{"compound": "ScCu8Sn3", "space_group": "P3m1", "system": "neutral Sn vacancy (next to 12 Cu and 4 Sn), 36-atom cell", "method": "DFT-PBEsol", "density of states within about 0.4 eV of the Fermi level [states/eV per atom]": 0.361}
{"compound": "TaIrSi", "space_group": "Pnma, orthorhombic", "system": "substitutional Hf on the Ta site, 25% Hf", "method": "DFT (LDA)", "density of states within about 0.4 eV of the Fermi level [states/eV per atom]": 0.410}